Computed values

Compound; Space group; Method; Mean atomic volume [Å^3/atom]
SrPtGe; Pnma, #62; r2SCAN; 21.6